First-principles data

At the r2SCAN level, Ti2MoSi2 (P4/mbm) shows a stiffness coefficient c11 of 341 GPa, a stiffness coefficient c12 of 153 GPa, a stiffness coefficient c13 of 108 GPa, a stiffness coefficient c33 of 253 GPa, a stiffness coefficient c44 of 139 GPa and a stiffness coefficient c66 of 127 GPa.
According to r2SCAN, Cu2ZnSiSe2S2 (C2) has a stiffness coefficient c11 of 125 GPa, a stiffness coefficient c12 of 65.4 GPa, a stiffness coefficient c13 of 49.5 GPa, a stiffness coefficient c22 of 109 GPa, a stiffness coefficient c23 of 65.1 GPa and a stiffness coefficient c33 of 123 GPa.
At the r2SCAN level, Pt2AuIn (P4/mmm) shows a stiffness coefficient c11 of 255 GPa, a stiffness coefficient c12 of 146 GPa, a stiffness coefficient c13 of 167 GPa, a stiffness coefficient c33 of 254 GPa, a stiffness coefficient c44 of 76.2 GPa and a stiffness coefficient c66 of 74.0 GPa.
At the r²SCAN+rVV10 level, In3SnSe6 (P2_1/m) (remark: elastically unstable) shows a stiffness coefficient c44 of 16.4 GPa, a stiffness coefficient c55 of 16.0 GPa, a stiffness coefficient c66 of -4.4 GPa, a stiffness coefficient c15 of -5.4 GPa, a stiffness coefficient c25 of -0.8 GPa and a stiffness coefficient c35 of -9.5 GPa.
According to r2SCAN, K2SbCl3F2 (P2_12_12_1) has a stiffness coefficient c44 of 11.4 GPa, a stiffness coefficient c55 of 10.0 GPa and a stiffness coefficient c66 of 7.8 GPa.
At the r2SCAN level, Ag2Hg2Te3O12 (P2_1/c) shows a stiffness coefficient c11 of 234 GPa, a stiffness coefficient c12 of 56.3 GPa, a stiffness coefficient c13 of 50.8 GPa, a stiffness coefficient c22 of 98.2 GPa, a stiffness coefficient c23 of 51.6 GPa and a stiffness coefficient c33 of 88.7 GPa.
At the r2SCAN level, Ag2P7 (C2/m) shows a stiffness coefficient c11 of 107 GPa, a stiffness coefficient c12 of 36.7 GPa, a stiffness coefficient c13 of 37.1 GPa, a stiffness coefficient c22 of 110 GPa, a stiffness coefficient c23 of 25.1 GPa and a stiffness coefficient c33 of 134 GPa.
At the r2SCAN level, CaIn5Al (P4/mmm) shows a stiffness coefficient c11 of 68.1 GPa, a stiffness coefficient c12 of 26.8 GPa, a stiffness coefficient c13 of 36.8 GPa, a stiffness coefficient c33 of 64.9 GPa, a stiffness coefficient c44 of 16.5 GPa and a stiffness coefficient c66 of 13.1 GPa.
According to r2SCAN, Ag6Mo10O33 (P-1) has a stiffness coefficient c45 of 0.0 GPa, a stiffness coefficient c46 of -6.5 GPa and a stiffness coefficient c56 of -3.4 GPa.
According to r2SCAN, La6Cu6O17 (P312) has a stiffness coefficient c11 of 195 GPa, a stiffness coefficient c12 of 105 GPa, a stiffness coefficient c13 of 92.3 GPa, a stiffness coefficient c33 of 195 GPa, a stiffness coefficient c44 of 58.2 GPa and a stiffness coefficient c15 of -9.7 GPa.
At the r2SCAN level, MgZr5In6 (C2/m) shows a stiffness coefficient c46 of -15.0 GPa.
At the r2SCAN level, Sc4SnAsSe2 (P2/m) shows a stiffness coefficient c44 of 63.5 GPa, a stiffness coefficient c55 of 62.3 GPa, a stiffness coefficient c66 of 48.8 GPa, a stiffness coefficient c15 of -14.3 GPa, a stiffness coefficient c25 of 15.4 GPa and a stiffness coefficient c35 of 0.9 GPa.
According to r2SCAN, Mg2Pd3Zn4 (C2/m) has a stiffness coefficient c11 of 168 GPa, a stiffness coefficient c12 of 87.4 GPa, a stiffness coefficient c13 of 77.4 GPa, a stiffness coefficient c22 of 138 GPa, a stiffness coefficient c23 of 104 GPa and a stiffness coefficient c33 of 158 GPa.
According to r²SCAN+rVV10, C10H5ClO3 (P-1) has a stiffness coefficient c45 of -0.4 GPa, a stiffness coefficient c46 of -0.1 GPa and a stiffness coefficient c56 of 1.8 GPa.
According to r2SCAN, Bi3In4S10 (P-1) has a stiffness coefficient c45 of 0.0 GPa, a stiffness coefficient c46 of 0.1 GPa and a stiffness coefficient c56 of 2.2 GPa.
At the r2SCAN level, SrSi7N10 (Pc) shows a stiffness coefficient c11 of 306 GPa, a stiffness coefficient c12 of 130 GPa, a stiffness coefficient c13 of 82.4 GPa, a stiffness coefficient c22 of 297 GPa, a stiffness coefficient c23 of 67.6 GPa and a stiffness coefficient c33 of 335 GPa.